Compound & Space group & Theory & Result \\
\hline
tetragonal Ag$_8$Ge & I4/mmm & DFT (PBEsol) & Debye temperature from elastic wave velocities 223.7 K \\
TiPt8 & I4/mmm & r²SCAN-L & formation energy from the elements -0.45 eV atom⁻¹ \\
tetragonal Al$_6$IrNiRh$_4$ & I4/mmm & PET-OMat-S (machine-learned potential) & Voigt–Reuss–Hill shear modulus 76.10 GPa; aggregate Young's modulus Y (VRH) 201.2 GPa; elastic constant C$_{11}$ 310.9 GPa; elastic constant C$_{12}$ 92.59 GPa; elastic constant C$_{13}$ 161.9 GPa; elastic constant C$_{33}$ 239.7 GPa \\
cubic KRbTe & F$\bar{4}$3m & DFT (PBEsol) & static dielectric constant κ 6.1 \\